First-principles data

formula, symmetry, system, method, remark, result
brannerite-type CdV2O6, C2/m, Cd on V's site, HSE06, -, (0/-1) defect level above the top of the valence band 2.14 eV; (0/-1) defect level below the bottom of the conduction band 1.54 eV; (-1/-3) defect level above the top of the valence band 2.41 eV; (-1/-3) defect level below the bottom of the conduction band 1.28 eV
C19H13BrO3S, P-1, "N on O's site, site 2i at 0.28 0.72 0.01", DD-RSH-CAM, further charges may be stable, (0/-1) defect level above the top of the valence band 2.17 eV; (0/-1) defect level below the bottom of the conduction band 2.62 eV
AgCdCuS4Si, I-4, "N_{S}, defect formation energy minimized over growth conditions", r²SCAN with HSE06 band edges, further charges may be stable, defect formation enthalpy with the Fermi energy at midgap 2.47 eV
YOF, -, "neutral O vacancy, rhombohedral, charge 0", RPA+ on r²SCAN's orbitals, this method missed its lab check, E_form vs. ½ O2(g) 7.25 eV
α-Al2O3, R-3c, "P on Al's site, in the growth that favours it most", r²SCAN with HSE06 band edges, further charges may be stable, formation energy at the VBM for charge state +2 -4.39 eV; formation energy at the VBM for charge state 0 5.10 eV; formation energy at the VBM for charge state -1 11.16 eV; formation energy at the VBM for charge state -2 17.57 eV; formation energy at the VBM for charge state -3 24.99 eV; formation energy at the VBM for charge state -4 32.33 eV
N2Pt, Pa-3, "V_{Pt}, atomic chemical potentials pinned by the products of host decomposition", r²SCAN with HSE06 band edges, further charges may be stable, defect formation enthalpy with the Fermi energy at midgap 3.99 eV
Al5C3N, P6_3/mmc, H_{i}, HSE06, -, (+1/-1) defect level above the top of the valence band 1.66 eV; (+1/-1) defect level below the bottom of the conduction band 0.65 eV
K3Na2P3Sn, Cmce, "Mg_{Na}, Wyckoff position 8d at (0.24, 0, 0)", r²SCAN+rVV10 with HSE06 band edges, further charges may be stable, number of unpaired electrons in the +1 charge state 0.00; number of unpaired electrons in the 0 charge state 1